Computed values

tetragonal Be<sub>3</sub>CoO<sub>4</sub> (I-42m, tetragonal)
functional: PBE
average electron effective mass: 1.15 mₑ

cubic Sn<sub>3</sub>SiC<sub>4</sub> (P-43m, cubic)
functional: PBEsol
cell parameter a: 4.858 Å
density: 6.262 g/cc
mean nearest-neighbor separation: 2.018 Å
distance from silicon to the closest atom in its first coordination shell: 1.928 Å
maximum distance from Si to its first-shell neighbors: 1.928 Å